amorphous InGaZnO4 (cooled at 3 K/ps), In atom (bonded to 6 O at 2.09 to 2.32 Å), defect-free, quenched sample 5
functional: r2SCAN with semicore states
remark: such values missed their lab check, which had only other elements; a learned potential made the glass
¹¹⁵In quadrupolar coupling constant C_Q: 158 MHz